Simulation summary

* hafnium zirconium oxide (HfZrO<sub>4</sub>) (space group Pc), V<sub>O</sub>-Ga<sub>Hf</sub>, polar orthorhombic phase, Hf and Zr in alternate (001) planes, charge -2, spin 1/2, on the O site with 2 Hf and 1 Zr at a mean 2.11 Å, about C1 symmetry, nucleus: Zr with 7 O at 2.04 to 2.25 Å, 3.52 Å from the atom with the most spin: r2SCAN on HSE06 geometries (remark: hardly checked against measurements for such a metal; the orbital term is left out, and may be large; the isotropic part lacks core polarization; in a test radical the isotropic part was over 25% off the all-electron value) ⁹¹Zr dipolar hyperfine term T (A∥ = a<sub>iso</sub> + 2T) -0.78 MHz
* wurtzite AlN (space group P6<sub>3</sub>mc), V<sub>N</sub>-Be<sub>Al</sub>, net spin 0 μB at charge 0 and 1 μB at charge -1: DFT-HSE06 (remark: such energies were too low in their lab check) optical ionization energy (vertical) for electron detrapping from charge -1 1.34 eV, vertical emission energy for radiative capture of a hole by the defect in charge state -1 4.26 eV
* the reaction SiCl2CH3* → CH3* + SiCl2* on Sc/Si-terminated ScSi(010) (axes c < a < b): harmonic transition-state theory on r2SCAN+rVV10//rev-vdW-DF2 (remark: the same calculation in rev-vdW-DF2 missed its lab check on barriers; only an estimate, as no saddle converged) log10 of the forward rate constant in s⁻¹ at 200 °C 6.9, log10 of the forward rate constant in s⁻¹ at 300 °C 8.2, log10 of the forward rate constant in s⁻¹ at 400 °C 9.0, log10(k<sub>rev</sub>/s⁻¹) at 300 °C, per site at unit coverages 9.6
* reaction Ru(cymene)(chd)* → Ru(cyclo[C(CH(CH2)(CH3))CHCHC(CH3)CHCH])(chd)* + H* on Ru(10-15) precovered with 11.8 H per nm², 1.69 nm² cell, chd: 1,3-cyclohexadiene, cymene: p-cymene: harmonic transition-state theory on optB88-vdW//rev-vdW-DF2 (remark: the same calculation in rev-vdW-DF2 missed its lab check on clean surfaces' barriers; an adsorbate's ring lies on the surface, and has nearly left its metal; an adsorbed state may be short-lived; it may split as it lands; the barrier may be far too high, as the path may not begin at the reactant's lowest pose; may be too fast, as any rise to the separated fragments isn't counted) log10 of the forward rate constant in s⁻¹ at 200 °C 0.0, log10 of the forward rate constant in s⁻¹ at 300 °C 2.1, log10 of the forward rate constant in s⁻¹ at 400 °C 3.5
* Fe_4 on unpassivated Si(100) p(2×2) (buckled-dimer reconstruction): r2SCAN+rVV10 (remark: this method missed its lab check; reactions weren't searched for, so a lower one may exist) energy of the surface-bond-breaking configuration relative to the lowest-energy intact configuration -0.74 eV
* As vacancy with added N near the interface of Al<sub>2</sub>O<sub>3</sub> on cation-terminated In<sub>0.5</sub>Ga<sub>0.5</sub>As(001), 2.0 Å into the In0.5Ga0.5As from interface 1, the upper cation-terminated (001) face of In0.5Ga0.5As against Al2O3: DFT-r2SCAN (remark: one site in one model; shallow levels aren't counted) sole stable charge state within the In<sub>0.5</sub>Ga<sub>0.5</sub>As band gap 0.00 e
* adlayer of CH<sub>3</sub>CH(CH<sub>2</sub>)CH<sub>3</sub> on the Al termination of NiAl(100), 1.0 nm² cell: optB88-vdW//rev-vdW-DF2 (remark: not checked against measurements; a forced packing, past saturation) adlayer formation energy per adsorbate at 6.0/nm², with gaseous CH<sub>4</sub> and H<sub>2</sub> as reference states 2.29 eV, adlayer formation energy per adsorbate at 7.0/nm², with gaseous CH<sub>4</sub> and H<sub>2</sub> as reference states 2.97 eV, adlayer formation energy per adsorbate at 8.0/nm², with gaseous CH<sub>4</sub> and H<sub>2</sub> as reference states 4.12 eV
* Si-O bond breaking by H<sub>2</sub>F<sub>3</sub>⁻(aq) in SiO<sub>2</sub> modeled as a Si(OSiH<sub>3</sub>)<sub>3</sub>-OSiH<sub>3</sub> cluster, 3 further explicit waters, etchant at 1 mol/L, associative path: PBE0-D3(BJ)/SMD//B3LYP-D4 (remark: this method missed its lab check) activation free energy at 25 °C (largest rise from the reactants or any earlier minimum) 61.8 kJ mol⁻¹, log10 k (Eyring, per bond, k in s⁻¹, 25 °C, 1 M etchant) 2.0
* HfHF(a) → HfF(a) + H(a) on HfN(100)-Hf/N: optB88-vdW//rev-vdW-DF2 (remark: the same calculation in rev-vdW-DF2 missed its lab check) activation barrier relative to the adsorbed reactant 1.34 eV
* InMe3 adsorbed on graphite(0001), coverage 0.77 per nm², intact: r2SCAN+rVV10 minimum nonbonded In(ads)···C(surf) distance 3.19 Å
* gaseous ZnCl2(AsH3), name: (arsine)dichlorozinc: binary-encounter-Bethe (BEB) theory on G0W0 levels//ωB97X-D3(BJ) (remark: not checked against measurements) electron-impact ionisation rate coefficient for Maxwellian electrons at kT = 2 eV 3.4e-16 m³/s, electron-impact ionisation rate coefficient for Maxwellian electrons at kT = 3 eV 3.1e-15 m³/s, electron-impact ionisation rate coefficient for Maxwellian electrons at kT = 5 eV 2.1e-14 m³/s, electron-impact ionisation rate coefficient for Maxwellian electrons at kT = 10 eV 1.1e-13 m³/s
* cubic SrTiO<sub>3</sub> (Pm-3m) doped with Y on 12.5% of the Sr sites (2.1×10²¹ cm⁻³), periodic array of neutral dopants, at the undoped r2SCAN lattice, no spin-orbit coupling: HSE06 on r2SCAN geometries (remark: this method missed its lab check; forms that distort the whole host were lower) Fermi energy E<sub>F</sub> above the valence-band maximum (VBM) 3.723 eV, electron optical effective mass 0.736 m0, unscreened Drude plasma energy 1.98 eV
* amorphous GaZnO_x (Ga/Zn = 2/1), O atom (bonded to 1 Ga and 2 Zn; to 2 Ga and 2 Zn without the defect; 2.51 Å from the defect) at an O vacancy with one H 3.0 Å away (charge -1; as H on metal; the missing O was bonded to 2 Ga and 2 Zn; the metals nearest to the vacant site are Ga at 1.1 Å, Ga at 1.7 Å, Zn at 2.5 Å, Ga at 3.2 Å and Zn at 3.4 Å): DFT-r2SCAN (remark: not checked against measurements; a learned potential made the glass; metals trap two of the electrons; includes a lasting rearrangement of the glass; without the cell's charged background, about 0.2 eV higher per unit of positive charge; with the core hole its sign may differ) O 1s binding energy shift without final-state effects, relative to the O average in the defect-free film -0.67 eV, initial-state contribution to the O 1s binding energy shift, referenced to the same atom with no defect present -0.73 eV
* amorphous GaZnO_x (Ga/Zn = 5/1), O atom (neighbours Ga at 1.80 Å (which has 3 O), Ga at 1.90 Å (4 O), Ga at 1.92 Å (5 O); 2.82 Å from the defect) at an O vacancy holding one H (charge +1; as H on metal; the missing O was bonded to 3 Ga; nearest metals Ga at 1.7 Å, Ga at 1.8 Å, Ga at 2.6 Å, Ga at 3.3 Å and Ga at 3.4 Å): HSE06 ΔSCF on r2SCAN geometries (remark: not checked against measurements; a learned potential made the glass; includes a lasting rearrangement of the glass; without the cell's charged background, about 0.2 eV higher per unit of positive charge) O 1s core-level binding energy shift relative to the O average in the defect-free film 0.64 eV
* amorphous Al<sub>2</sub>O<sub>3</sub>/amorphous InGaZn<sub>4</sub>O<sub>7</sub> heterostructure, O atom (bonded to 3 Al at 1.85 to 1.94 Å; 5.0 Å from the defect's centre; 0.6 Å into the amorphous Al2O3 from the interface) at an O vacancy (charge +2; 1.0 Å into the amorphous InGaZn4O7 from the interface) in a stack: PBEsol ΔSCF on HSE06 geometries (remark: atoms' shifts narrowly missed their lab check; one small model of the interface; includes a wider rearrangement of the stack) O 1s binding energy shift relative to the average inside the defect-free amorphous Al<sub>2</sub>O<sub>3</sub> 1.16 eV, initial-state part of ΔE<sub>B</sub>(O 1s) w.r.t. the mean E<sub>B</sub> of interior sites in amorphous Al<sub>2</sub>O<sub>3</sub> with the defect absent 1.58 eV, final-state relaxation component of the oxygen 1s photoemission shift from the average line inside the amorphous Al<sub>2</sub>O<sub>3</sub> before the defect is introduced -0.42 eV
* originally adsorbate-free (001) facet of anatase TiO<sub>2</sub> after an uptake of 1.6 HF per nm², reaction HF(g) → HF(surface, split or whole), 1.28 nm² cell: RPBE//r2SCAN+rVV10 (remark: not checked against measurements; a rebuilt layer, which a real surface needn't reach; the starting surface has a lower form) mean reaction energy between 0.8 nm⁻² and this coverage -1.91 eV
* perovskite cell of 8 KTaO<sub>3</sub> units with 1 of its potassium atoms replaced by sodium, stress-free, space group Pm-3m, pseudocubic axes a ≤ b ≤ c: r2SCAN+rVV10 (remark: not checked against measurements) cell parameter a 3.977 Å, lattice constant b 3.977 Å, c lattice parameter 3.977 Å, formula-unit volume 62.88 Å3, average bond angle at anions shared by neighboring octahedra 179.6 °
* an O vacancy with added H near the interface of amorphous HfO2 on amorphous Al2O3, 1.9 Å into the amorphous HfO2 from interface 1: DFT-HSE06 (remark: one site in one model; the passivant doesn't stay bonded at the defect; its depth differs with its charge) spin-only total magnetic moment of the supercell, charge state +2 1 μB, shortest bond length of the H atom, to O, charge state +2 0.993 Å, IAO atomic charge of H for the defect in charge state +2 0.32 e, maximum Hirshfeld spin moment on a single atom (Hf), charge state +2 0.30 μB
* indium arsenide (InAs) (space group F-43m), in biaxial tension in (110), equal strains in the plane, free along its normal: DFT-r2SCAN ΔV/V<sub>0</sub> at 0.8% biaxial strain 1.1 %, ΔV/V<sub>0</sub> at 2% biaxial strain 2.7 %, ΔV/V<sub>0</sub> at 4% biaxial strain 5.7 %, ΔV/V<sub>0</sub> at 6% biaxial strain 8.8 %, ΔV/V<sub>0</sub> at 8% biaxial strain 12.2 %, ΔV/V<sub>0</sub> at 10% biaxial strain 15.6 %
* gaseous Si(OMe)3(Me-amd)⁺, doublet, cation of: (N,N'-dimethylacetamidinato)trimethoxysilane: ωB97X-D3(BJ) Hirshfeld partial charge on silicon 0.58 e, q<sub>min</sub> (Hirshfeld, one OMe ligand) -0.08 e, most positive Hirshfeld (stockholder) charge on a coordinated methoxy group -0.06 e, stockholder charge on the N,N'-dimethylacetamidinato ligand 0.63 e, Hirshfeld spin population on the Si atom 0.00, ρ<sub>spin</sub>(Hirshfeld) per OMe ligand 0
* amorphous GaZnO_x (Ga/Zn = 1/2), Ga atom (bonded to 4 O; 2.63 Å from the defect) at an O vacancy holding two H (charge +2; as one H on metal and a hydroxyl; the missing O was bonded to 1 Ga and 3 Zn; nearest metals Ga at 1.7 Å, Zn at 2.1 Å, Zn at 2.3 Å, Zn at 2.9 Å and Ga at 3.4 Å): DFT-r2SCAN (remark: such values missed their lab check; a learned potential made the glass) ⁷¹Ga quadrupole coupling constant (C_Q) 9.2 MHz, η<sub>Q</sub> 0.67
* amorphous InGaZnO<sub>4</sub> with a surface OH density of 6.9 nm⁻², band of the Al-Cl stretch of Cl bonded to Al (mixed with the Zn-O stretch of O bonded to Al and two Zn; one mode per cell) at the reacting site after the step O-H* + O-AlCl2* → (O)2AlCl* + HCl (earlier: AlCl3 monomer binds at O-H and loses Cl as HCl), 1.2 nm² cell: DFT-PBEsol (remark: not checked against measurements; one small patch, and a learned potential made the glass; other bonds also changed, which the equation doesn't show; the product may have lower forms; less sure, as it couples to atoms that were held; rough, from few k-points) I<sub>IR</sub> per cell (in-plane, x + y) 28 km/mol
* SiH<sub>2</sub>Cl<sub>2</sub>* dissociation to SiH<sub>2</sub>Cl* + Cl* over Si-precovered, Si-terminated TaSi<sub>2</sub>(10-12) (11.8 adatoms/nm²), 1.53 nm² cell: harmonic transition-state theory on optB88-vdW//rev-vdW-DF2 (remark: the same calculation in rev-vdW-DF2 missed its lab check on clean surfaces' barriers) log10 of the forward rate constant in s⁻¹ at 200 °C 5.6, log10 of the forward rate constant in s⁻¹ at 300 °C 6.7, log10 of the forward rate constant in s⁻¹ at 400 °C 7.5, log10(k<sub>rev</sub>/s⁻¹) at 300 °C, per site at unit coverages -1.9, log10 of the reaction probability per gas-surface collision at 300 °C -4.4
* α-cristobalite SiO<sub>2</sub>(101) surface with 4.9 single silanol groups per nm², band of the bend of OH bonded to Si (mixed with the Si-O stretch of OH bonded to Si; the lower in wavenumber of 2 such; 2 modes per cell) at the reacting site after the step Hf-O-H* + AlMe3 → Hf-O-AlMe2* + CH4 (earlier: HfCl4 binds at O-H and loses Cl as HCl, then H2O replaces the grafted group's Cl with OH, releasing HCl (three times)), 1.6 nm² cell: r2SCAN+rVV10 (remark: such values missed their lab check in r2SCAN+rVV10; the product may have lower forms) intensity-weighted mean harmonic frequency 896 cm⁻¹